When an H atom (of a hydroxyl; nearest O at 0.982 and 1.93 Å; its O has Ga at 1.86 Å (which has 5 O), In at 2.14 Å (5 O)) at interstitial H (charge -1; as a hydroxyl; nearest metals Ga at 2.3 Å, In at 2.8 Å, In at 2.9 Å, In at 3.2 Å and In at 3.3 Å) in amorphous form of InGaZnO$_4$ is calculated with LAK on r²SCAN geometries (remark: such values missed their lab check, which had only other elements; a learned potential made the glass; it may ionize in a larger cell; metals trap two of the electrons, and in HSE06 such forms are almost never as stable as charge +1), the quadrupolar coupling C_Q(²H) is 0.243 MHz and the electric field gradient asymmetry parameter is 0.08.